HSE06 predicts that Cd4AsSe2I (#39) has a calculated VBM–CBM gap of 0.76 eV. HSE06 predicts that LaRuPbSi (P21/m) (+1% uniaxial strain along [010]) has a calculated VBM–CBM gap of 0.00 eV. DD-RSH-CAM predicts that Y2O3 (#61) has a calculated VBM–CBM gap of 7.45 eV. Experiment gives Y2O3 (Ia-3) a band gap of 5.6 eV (approximate value). PBE0-1/3 predicts that MgAg2SnTe4 (#42) has a calculated VBM–CBM gap of 2.03 eV. r2SCAN+D3(BJ)+SOC gives CI3F3Si (#12) a calculated VBM–CBM gap of 3.15 eV. SCAN predicts that LaLuAl2O6 (P-3m1) has a calculated VBM–CBM gap of 3.91 eV. HSE06 predicts that ZrNbIr10 (#12) has a calculated VBM–CBM gap of 0.00 eV. HSE06 predicts that Ta2O5 (#12) (-2.25% biaxial strain in the (010) plane, other dimensions held) has a calculated VBM–CBM gap of 4.78 eV. Experimentally, unstrained Ta2O5 (phase not stated) has a band gap of 4.1 eV (approximate value). HSE06 gives BeZnPb2As4 (#5) a calculated VBM–CBM gap of 0.19 eV. HSE06 predicts that Sr6Al2O (#225) (on the lattice of Sr6In2O) has a calculated VBM–CBM gap of 0.00 eV. HSE06 predicts that NaIrF6 (R-3m) has a calculated VBM–CBM gap of 1.75 eV. r2SCAN-L predicts that SnPt3Te8 (C2/m) has a calculated VBM–CBM gap of 0.00 eV. rVV10 gives Ti2MoCu6 (#191) (at 4.5 GPa) a calculated VBM–CBM gap of 0.00 eV. DD-r2SCANH predicts that LiBaSr3B3N6 (#166) has a calculated VBM–CBM gap of 4.23 eV. SCAN predicts that Sr6TeS4Se (#12) (at 2 GPa) has a calculated VBM–CBM gap of 2.40 eV. OFR2 predicts that Ta2P (#62) has a calculated VBM–CBM gap of 0.00 eV.